DFT results

bare Cu(111), reaction [C2H5O]* + Hf(NMe2)4 → NMe2* + [C2H5O]Hf(NMe2)3 (Hf(NMe2)4 = tetrakis(dimethylamido)hafnium) at a full inhibitor layer of ethanol (bound by EtOH → C2H5O* + ½ H2; 4.7 per nm²), 1.48 nm² cell
functional: optB88-vdW//r2SCAN+rVV10
remark: not checked against measurements; from a constrained structure, not a true saddle; the top may be a constrained point on the way into the layer
TS energy relative to separated reactants: -0.17 eV

W (110), bare, reaction HfCp(NMe2)3 → Hf(C5H5)(NMe2)2* + NMe2* (HfCp(NMe2)3 = (cyclopentadienyl)tris(dimethylamido)hafnium) at a full inhibitor layer of (dimethylamino)dimethyl(octyl)silane (bound by SiMe2(nOct)(NMe2) → SiC11H26N* + CH3*; 1.3 per nm²), supercell area of 1.48 nm²
functional: optB88-vdW//r2SCAN+rVV10
remark: not checked against measurements; an unconfirmed saddle; the inhibitors move aside, over an unknown barrier
TS energy relative to separated reactants: 0.69 eV
reaction barrier from the adsorbed state: 1.90 eV
increase in TS energy caused by the inhibitor, relative to the uninhibited surface, each at its best site: 2.93 eV